| Crystal | Case | Theory | Remark | Activation barrier relative to the adsorbed state [eV] | Transition-state energy referenced to the reactants at infinite separation [eV] |
|---|---|---|---|---|---|
| TiN(111), with a full layer of O in the places of the next N, and H on one O in three | reaction Mo(MeCp)(CO)2(NO) → Mo(MeCp)(CO)(NO)* + CO (Mo(MeCp)(CO)2(NO) = dicarbonyl(methylcyclopentadienyl)(nitrosyl)molybdenum), 0.93 nm² cell | optB88-vdW//r2SCAN+rVV10 | r2SCAN+rVV10 missed its lab check on barriers | 1.73 | 0.71 |